Computed values

## Sc3GeN (Pm-3m, No. 221)
PBEsol results
formation energy per atom: -1.30 eV/atom